Computed values

Y_Hf–V_O pair at the 180° (110) DW in polar o-phase HfO2 (Pca2_1), with the tetragonal pattern reversed and the polar layers in register, charge +1, defect at (0, 0, 0) and (0.25, -0.25, 0.25) of the non-polar parent's cell, 3-fold O site, one defect per 73 Å² of wall, wall moving with oxygen crossing the cation plane
functional: LDA on r2SCAN+rVV10 geometries
remark: not checked against measurements; depends on the cell's width
E_b of the pristine domain wall (same wall area): 0.271 eV

Sc in place of Al paired with O in place of N at the 180° domain wall on (10-10) in wurtzite AlN, the zigzag inversion boundary IDB*, charge +1, defect at (0.333, 0.667, 0) and (0.333, 0.667, 0.5) of the non-polar parent's cell, one defect per 93 Å² of wall, wall moving held flat
functional: LDA on r2SCAN+rVV10 geometries
remark: not checked against measurements
E_b of the pristine domain wall (same wall area): 2.976 eV

Hf dopant on the Al sublattice at the (21-30)-plane 180° domain wall in wurtzite AlN, IDB* wall with kinks 2½ cells apart that move as it steps, under +4% biaxial strain transverse to the polar axis, one defect of charge +1 per 83 Å² of wall
functional: r2SCAN on r2SCAN+rVV10 geometries
remark: not checked against measurements
E_b of the pristine domain wall (same wall area): 0.678 eV

La_Hf–V_O pair at the 180° (010) DW in polar o-phase Hf0.5Zr0.5O2 (Pca2_1), charge state +1, 3-fold O site, defect positions (0, 0, 0) and (-0.25, -0.25, -0.25) in the cell of the nonpolar parent phase, alternating cation layers along c, tetragonal pattern and polar-layer registry preserved, 1 defect/53 Å² of wall, O atoms stay in their cation tetrahedra as the wall advances
functional: PBEsol on r2SCAN+rVV10 geometries
remark: not checked against measurements
E_b of the pristine domain wall (same wall area): 0.127 eV

Y substituting for Zr at the 180° domain wall on (100) in ferroelectric orthorhombic (Pca2_1) ZrO2, unflipped tetragonal distortion, zero polar-layer shift across the wall, q = -1, defect at x = 0, y = 0, z = 0 of the nonpolar parent cell, areal density 1/(51 Å²) on the wall, wall migration with oxygen remaining in the same tetrahedral hole
functional: r2SCAN on r2SCAN+rVV10 geometries
remark: not checked against measurements; depends on the cell's width
E_b of the pristine domain wall (same wall area): 0.182 eV